Simulation summary

Q: What does r²SCAN give for rhombohedral C2VZr [R-3m, rhombohedral]?
A: The volume is 11 Å³ per atom.